Simulation summary

crystal  space group  case  theory  remark  result
monoclinic Si₃Se₂O₄  C2  Sb replacing Si (Sb_Si) (4-fold site), substitution level 1/9  r²SCAN+rVV10  doubtful: it includes the strain energy of another functional's geometry  substitution energy 3.1 eV
tetragonal ordered CdS₀.₅Se₀.₅  P4/mmm  -  r²SCAN  -  formation energy -0.7 eV per atom
ilmenite-type magnesium metastannate  R3̄  (0001) surface plane, 4.7 Å thick layer  PBEsol  -  electron affinity 2.5 eV
Au2O3  Fdd2  -  HSE06@PBE  -  calculated band gap 2.4 eV
orthorhombic Ru₁₁Rh  Amm2  neutral Ru-site vacancy (V_Ru) (site 8 of 8), supercell size: 36 atoms, chemical potential limit: Ru-rich  r²SCAN  -  formation energy 3.0 eV
monoclinic ordered Si₁.₅Ge₁.₅N₄  Pm  -  r²SCAN  -  volume 11 Å³ per atom
monoclinic Mo₃SeS₅  Cm  sheet, 2-layer  vdW-DF-cx  -  calculated band gap 1.1 eV
Sn₂ZrPtTe₂S₂Se₄  -  sheet  HSE06@PBE  doubtful  electron affinity 4.9 eV
cubic ordered LiBr₀.₇₅Cl₀.₂₅  Pm3̄m  -  PBE  -  density 3.143 g/cm³; mean distance to the nearest neighbour 2.715 Å; lattice constant a 5.429 Å; mean distance from Cl to its 6 nearest neighbours 2.715 Å; mean distance from Br to its 6 nearest neighbours 2.715 Å
monoclinic TaW  P2/m  (010) surface plane, 6.8 Å thick layer  r²SCAN  -  work function 4.8 eV
MgPd  -  (110) film, about 9 Å thick  LDA  -  work function 4.3 eV
cubic ordered In₀.₂₅Ga₀.₇₅N  P4̄3m  -  SevenNet-l3i5+D3(BJ) (machine-learned potential)  -  shear modulus (Hill average) 76.44 GPa; Young's modulus (Hill average) 198.6 GPa; energy of mixing from InN and GaN in the F-43m structure 41.55 meV/atom; Poisson's ratio (Hill average) 0.299; Vickers hardness (empirical estimate) 11.54 GPa; longitudinal speed of sound in a polycrystal 6.505 km/s
rhombohedral Zr₂Co₂PSb  R3m  (112̄0) surface plane, 4.2 Å thick layer  PBE  -  ionization potential 3.6 eV
rock-salt TiN  Fm-3m  C substituting for N, 1 in 16  PW91  -  density of states within about 0.4 eV of the Fermi level 0.410 states/eV per atom
tetragonal LuNi₂B₂C (lutetium nickel borocarbide)  I4/mmm  -  SevenNet-l3i5 (machine-learned potential)  -  formation energy -0.6 eV per atom
hexagonal Nb₄InC₃  P6₃/mmc  -  revTPSS  -  density of states within about 0.4 eV of the Fermi level 0.273 states/eV per atom